Calculations on BeCd4SeTe4 (space group R3m, rhombohedral) with PBEsol yield a directionally averaged hole effective mass (harmonic mean) of 0.196 m0. With evGW0@r2SCAN, we obtain for BePSb3Sn2Zn (space group P1, triclinic) a calculated band gap of 0.63 eV. Calculations on PdSnTe2 (space group R-3m, rhombohedral) with r2SCAN yield a basal-plane resistivity due to electron-phonon scattering at room temperature of 21.55 μΩ-cm, a c-axis electron-phonon resistivity at room temperature of 18.90 μΩ-cm, an electron-phonon coupling strength λ of 0.730 and a conduction-electron mean free path at room temperature of 5.453 nm. With PBEsol, we obtain for HfPtZn4 (space group P6/mmm) a formation energy per atom of -0.38 eV per atom. Calculations on MoS4VW (space group Cm, monoclinic) with OFR2 (remark: not the ground state) yield a D(E) averaged from about 0.4 eV below to about 0.4 eV above EF of 0.422 states/eV per atom, a spin polarization near EF of 21.65 % and a largest atomic spin magnetic moment of 2.164 Bohr magnetons. Calculations on Sr2TiRuO6 (space group I4/m) (at 10 GPa) with r2SCAN yield a (V − V0)/V0 of -4.643 %. With PET-OMat-S (machine-learned potential), we obtain for AlCaIn (space group I4/mmm, tetragonal) a min. optical phonon freq. at Γ (imag. as negative) of 67.80 cm⁻¹. Calculations on Ni3V2 (space group I4/mmm, tetragonal) (in the V2Pd3 lattice) with PBEsol yield a D(E) averaged from about 0.2 eV below to about 0.2 eV above EF of 1.287 states/eV per atom.